{"compound": "molecular O2 at an interstitial site in a-InGaZnO4 generated with a cooling rate of 270 K/ps", "system": "at the edge of a void, where it stays an S = 1 O2 molecule at net charge 0, neither O attached to a metal, electron chemical potential at the CBM, O2 gas reservoir", "method": "HISS", "remark": "a learned potential made the glass; not checked against measurements, and a related check on crystals missed; without dispersion; one site in one model; includes a lasting rearrangement of the glass", "E_form, charge state -1 [eV]": -0.90, "E_form, charge state -2 [eV]": -2.29}